DFT results

Fe₁₃Pt₃ in Pm3̄m, no. 221, j: 0.95, double counting: fixed, bands: r2scan, kelvin: 600
functional: r2SCAN+DMFT at 600 K with J = 0.95 eV and a fixed double counting
resistivity's change with a tenth of the assumed scattering rate: 8 %
paramagnet's power factor at 600 K by DMFT: 0.0 μW/(cm K²)
paramagnet's electronic thermal conductivity at 600 K by DMFT: 15.9 W/(m K)

rhombohedral Y₂Fe₁₇
functional: r2SCAN+DMFT at 600 K with a fixed double counting
resistivity's change with a tenth of the assumed scattering rate: 5 %
paramagnet's electronic thermal conductivity at 600 K by DMFT: 13.9 W/(m K)

LaMn6Ge6 in Cmmm, j: 0.55, double counting: fixed, bands: r2scan, kelvin: 600
functional: r2SCAN+DMFT at 600 K with J = 0.55 eV and a fixed double counting
resistivity's change with a tenth of the assumed scattering rate: 5 %
paramagnet's power factor at 600 K by DMFT: 0.3 μW/(cm K²)
paramagnet's electronic thermal conductivity at 600 K by DMFT: 7.7 W/(m K)

HfFeAl in Cmcm, double counting: fixed, bands: r2scan, kelvin: 600
functional: r2SCAN+DMFT at 600 K with a fixed double counting
resistivity's change with a tenth of the assumed scattering rate: 31 %
paramagnet's electronic thermal conductivity at 600 K by DMFT: 15.1 W/(m K)

Ca₂RuO₄ (dicalcium ruthenate) in P2₁/c, no. 14, u: 5.2, double counting: following, bands: r2scan, kelvin: 600
functional: r2SCAN+DMFT at 600 K with U = 5.2 eV
resistivity's change with a tenth of the assumed scattering rate: 21 %
paramagnet's electronic thermal conductivity at 600 K by DMFT: 2.3 W/(m K)

MnFeGe in P3̄m1, no. 164, j: 0.98, double counting: fixed, bands: r2scan, kelvin: 600
functional: r2SCAN+DMFT at 600 K with J = 0.98 eV and a fixed double counting
resistivity's change with a tenth of the assumed scattering rate: 3 %
paramagnet's power factor at 600 K by DMFT: 1.5 μW/(cm K²)
paramagnet's electronic thermal conductivity at 600 K by DMFT: 7.9 W/(m K)

Fe₄Ni₅ in I4/mmm, no. 139
functional: r2SCAN+DMFT at 600 K with a fixed double counting
resistivity's change with a tenth of the assumed scattering rate: 6 %
paramagnet's power factor at 600 K by DMFT: 0.1 μW/(cm K²)
paramagnet's electronic thermal conductivity at 600 K by DMFT: 17.6 W/(m K)

Fe₉Co₇ in Pm3̄m, no. 221, j: 0.6, double counting: fixed, bands: r2scan, kelvin: 600
functional: r2SCAN+DMFT at 600 K with J = 0.6 eV and a fixed double counting
resistivity's change with a tenth of the assumed scattering rate: 21 %
paramagnet's power factor at 600 K by DMFT: 0.2 μW/(cm K²)
paramagnet's electronic thermal conductivity at 600 K by DMFT: 29.6 W/(m K)

Hf2TaMn3 in P63/mmc, double counting: fixed, bands: r2scan, kelvin: 600
functional: r2SCAN+DMFT at 600 K with a fixed double counting
resistivity's change with a tenth of the assumed scattering rate: 60 %

ThCo2Ge2 in I4/mmm
functional: r2SCAN+DMFT at 600 K with a fixed double counting
resistivity's change with a tenth of the assumed scattering rate: 66 %

Fe₂MnGa in P4/mmm, no. 123
functional: r2SCAN+DMFT at 600 K with a fixed double counting
resistivity's change with a tenth of the assumed scattering rate: 4 %
paramagnet's power factor at 600 K by DMFT: 0.0 μW/(cm K²)
paramagnet's electronic thermal conductivity at 600 K by DMFT: 11.1 W/(m K)

NbMn₃Ni₁₂ in P4/mmm, no. 123
functional: r2SCAN+DMFT at 600 K with a fixed double counting
resistivity's change with a tenth of the assumed scattering rate: 15 %
paramagnet's power factor at 600 K by DMFT: 6.3 μW/(cm K²)
paramagnet's electronic thermal conductivity at 600 K by DMFT: 12.2 W/(m K)